First-principles data

| Formula | Case | Method | Remark | Interaction energy (0.9 Å apart) [eV] | Interaction energy (1 Å apart) [eV] | Interaction energy (1.1 Å apart) [eV] | Interaction energy (1.2 Å apart) [eV] | Interaction energy (1.3 Å apart) [eV] | Interaction energy (1.4 Å apart) [eV] |
|---|---|---|---|---|---|---|---|---|---|
| isolated system of one neutral carbon atom and one neutral yttrium atom | lowest electronic state found, relative to the separate atoms | scalar-relativistic r2SCAN | not checked against measurements | 64.41 | 37.48 | 21.15 | 11.25 | 5.242 | 1.510 |